DFT results

## amorphous In-Zn oxide (In:Zn = 1:2), O atom (bonded to 1 In and 3 Zn; 3.97 Å from the defect) at interstitial H (charge +1; as a hydroxyl; nearest metals Zn at 2.4 Å, Zn at 2.5 Å, Zn at 2.6 Å, In at 2.7 Å and Zn at 3.0 Å)
LAK on r2SCAN geometries results
remark: such values missed their lab check; a learned potential made the glass
¹⁷O quadrupole coupling constant (C_Q): 2.63 MHz